tripotassium vanadate in I-42m, No. 121, (001) in-plane biaxial strain of -2% / PBEsol / static dielectric constant 5.7